Calculated properties

Within r²SCAN+rVV10, SiMe2(NMe2)2 adsorbed on fluorinated rutile TiO2(110), with 5.2 terminal F and 5.2 bridging F per nm² (coverage 0.87 per nm², intact) (remark: not checked against measurements; the gap nearly closes, so it's sensitive to the cell and method; depends on the slab's thickness; the surface is metastable, as it has a lower form) is found to have a ΔE_ads (negative means binding) of -1.27 eV.

Within RPBE on rescaled r²SCAN geometries, a self-supporting film (orientation (0001), thickness 1.03 nm) of Pd₂Al₃ in P3̄m1 (10 atomic layers, both faces Al-terminated and cut 1.02 Å above the next Pd layer, 300 K, current along [1-100]) (remark: not checked against measurements) is found to have a ballistic conductance per unit width at E − E_F = -0.2 eV of 8.33 G₀/nm, a ballistic conductance per unit width at E − E_F = -0.1 eV of 7.14 G₀/nm, a ballistic conductance per unit width at E − E_F = +0.1 eV of 7.04 G₀/nm and a ballistic conductance per unit width at E − E_F = +0.2 eV of 7.05 G₀/nm.

A C atom (bonded to H, 2 C and Ru; one of 5 alike) of intact adsorbed Ru(EtCp)2 on adsorbate-free (100) surface of Si₀.₅Ge₀.₅ with p(2×2)-ordered tilted dimers (coverage 0.82 per nm²) was studied in HSE06 ΔSCF on r²SCAN+rVV10 geometries (remark: not checked against measurements; one random arrangement of the alloy; partly dissociated, with a bond stretched by over 18%), where its core-level C 1s binding-energy shift (relative to C bonded to H, 2 C and Ru in gaseous Ru(EtCp)2, a mean over 5 such atoms) equals 0.05 eV.

a single Mn adatom on single-layer WSe₂ with its in-plane lattice constant expanded by 1.5% in both directions was studied in r²SCAN+rVV10 (remark: this method missed its lab check on barriers), where its adatom migration barrier for hopping in the most favorable direction equals 0.174 eV.

A Ga atom (bonded to 5 O; 3.37 Å from the defect) at interstitial H (charge -1; as a hydroxyl; nearest metals Ga at 2.4 Å, Ga at 2.6 Å, Ga at 2.7 Å, Zn at 3.0 Å and Ga at 3.2 Å) in a-GaZnO (Ga:Zn = 5:1) was studied in LAK on r²SCAN geometries (remark: such values missed their lab check; a learned potential made the glass; metals trap two of the electrons), where its ⁷¹Ga quadrupolar coupling constant C_Q equals 16.9 MHz.

Within GGA-PBEsol, the band of the symmetric C-H stretch of CH3 bonded to three Ru (one mode per cell) at the reacting site before the step Me* → CH2* + H* (earlier: Me is adsorbed alone) on uncovered (0001) face of ruthenium (1.0 nm² cell) (remark: not checked against measurements) is found to have an I_IR per cell (E ⊥ surface) of 0.2 km/mol.

The nitrogen–magnesium complex (N_{O}–Mg_{Al}) in α-Al₂O₃ in R3̄c (charge +1, spin 1/2, about C1 symmetry, nucleus: O with 4 Al at 1.84 to 2.01 Å, 2.59 Å from the atom with the most spin) was studied in r²SCAN on HSE06 geometries (remark: in a test radical the isotropic part was over 25% off the all-electron value), where its ¹⁷O isotropic hyperfine coupling constant equals -13.6 MHz and its axial component of the ¹⁷O hyperfine tensor, (A∥ − A_iso)/2 equals -8.01 MHz.

The reaction NH3(g) + Cl* → NH2* + HCl(g) (exchange with a surface group; the molecule's H atom bonds to the surface group's Cl atom, and the rest of the molecule stays on the surface) at a surface In atom on H-precovered InN(0001), reaction site excepted (H on three top atoms in four, a neighbouring In bears H, 1.30 nm² cell) was studied in r²SCAN+rVV10 (remark: not checked against measurements; a lower path may exist; no saddle was found), where its activation energy from the adsorbed state equals 2.59 eV.

The band of the antisymmetric deformation of SiH3 bonded to O (one mode per cell) at the reacting site before the step O-H* + O-SiH3* → (O)2SiH2* + H2 (earlier: SiH3(NiPr2) binds at O-H and loses NiPr2 as HNiPr2) on InGaZnO₄ (amorphous, surface OH: 6.9 nm⁻²) (1.2 nm² cell) was studied in r²SCAN+rVV10 (remark: such values missed their lab check in r2SCAN+rVV10; one small patch, and a learned potential made the glass), where its harmonic normal-mode frequency equals 934 cm-1 and its harmonic wavenumber after deuteration (H → D) equals 678 cm-1.

Within HSE06 on r²SCAN geometries, Ge (Fd-3m) doped with 1.56 at.% substitutional S (6.8×10²⁰ cm⁻³) (periodic array of neutral dopants, at the undoped r2SCAN lattice, no spin-orbit coupling, conduction band edge taken at L) (remark: not checked against measurements; its carriers are neither clearly free nor bound) is found to have an E_c(Γ) − E_CBM in the undoped host of -0.042 eV and an energy of the Δ valley (0.81 of the way from Γ to X) above the conduction band minimum in the undoped host of 0.322 eV.

the gas-phase ligand exchange Mo((CH3)3CN)2Cl2 + AlH3 → MoH((CH3)3CN)2Cl + AlH2Cl was studied in ωB97M-V//ωB97X-D3(BJ) (remark: not checked against measurements), where its H(products) − H(reactants) at 298 K equals -44.9 kJ/mol, its Gibbs free energy change for the reaction at 100 °C and 1 bar equals -53.6 kJ/mol, its Gibbs free energy change for the reaction at 200 °C and 1 bar equals -56.2 kJ/mol, its Gibbs free energy change for the reaction at 300 °C and 1 bar equals -58.8 kJ/mol and its Gibbs free energy change for the reaction at 400 °C and 1 bar equals -61.4 kJ/mol.

Within HSE, the magnesium–germanium complex (Mg_{Si}–Ge_{Si}) in 4H-SiC in P6₃mc (on the hexagonal site of Si and the quasi-cubic site of Si, net spin 1 μB at charge -1 and 0 μB at charge -2) (remark: the pair isn't bound at some charges) is found to have a (-1/-2) charge transition level above the VBM of 1.21 eV and a (-1/-2) charge transition level below the CBM of 1.93 eV.

the reactant complex of the gas-phase insertion MoH2(EtCp)2 + SiH2 → MoH(EtCp)2(SiH3) (singlet) was studied in ωB97X-D3(BJ), where its distance between the Mo and H atoms whose bond is broken in the reaction equals 1.73 Å, its Mayer bond order of the Mo–H bond broken in the reaction equals 0.58, its Mo-Si bond distance (bond that forms during the reaction) equals 2.92 Å, its MBO of the Mo–Si bond that forms in the reaction equals 0.48, its Si-H bond distance (bond that forms during the reaction) equals 1.82 Å and its MBO of the Si–H bond that forms in the reaction equals 0.34.

Within PBE0-D3(BJ) on r²SCAN+rVV10 geometries, the reaction Si-N + HBr → Si-Br + H-N of one molecule with one Si-N bond in amorphous SiOCN with 11 at.% H (Si₄₀O₄₀N₁₈C₁₀H₁₄ model) (at one 1.69 Å bond picked for a low transition state, with the attacked Si bonded to 2 O and 2 N, and the leaving N to 1 H and 2 Si at angles of 117° and 135° to the bond) (remark: the same calculation in r2SCAN+rVV10 missed its lab check on reaction energies; the glass is a bond-switching model; the attacked bond doesn't fully break) is found to have a ΔE_r with respect to the isolated gas molecule and the empty glass host (exothermic if < 0) of -0.55 eV.

Tungsten at a substitutional site (W_{C}) in cubic diamond (C) (charge 0, spin 1, about Td symmetry, nucleus: C with 4 C at 1.52 to 1.55 Å, 3.94 Å from the atom with the most spin, mean of 12 alike) was studied in DD-PBE0 on HSE06 geometries, where its A_iso(¹³C) equals 1.57 MHz, its axial component b of the carbon-13 hyperfine tensor (A∥ = a + 2b) equals 0.45 MHz and its atomic spin population (Voronoi partitioning) equals 0.004 electrons.

a (001)-oriented Rh₂Si surface in Pnma (Co2Si-type structure, axes b < a < c, 22.1 Å slab, relaxed in the 1×1 cell, cut between atomic planes 0.80 Å apart, with Rh outermost on both sides, for the outermost Rh atom) was studied in r²SCAN (remark: r2SCAN probably overstates the clean faces' magnetism), where its outward relaxation relative to the bulk-terminated position equals -0.16 Å, its lateral atomic relaxation from the bulk-truncated position equals 0.14 Å, its Bader effective charge Q equals -0.69 e and its shortest Rh-Si interatomic distance equals 2.342 Å.